First-principles data

With LAK ΔSCF on r2SCAN geometries, we obtain for a Zn atom (with a share of the trapped electrons; neighbours O at 1.95, 2.04 and 2.04 Å; nearest metal Ga at 2.55 Å; 1.67 Å from the defect) at an O vacancy (charge 0; the missing O was bonded to 1 Ga and 2 Zn; nearest metals Ga at 1.5 Å, Zn at 1.7 Å, Zn at 2.8 Å, In at 3.1 Å and Ga at 3.6 Å) in low-density amorphous InGaZnO4 (4.75 g/cm³) (remark: not checked against measurements; a learned potential made the glass) a core-electron binding energy shift ΔCEBE of Zn 2p from the Zn mean in the defect-free film of 0.04 eV.